Computed values

M05-2X gives In<sub>4</sub>Sb<sub>2</sub>Se<sub>9</sub> (space group Cm) a computed smallest direct gap of 3.115 eV.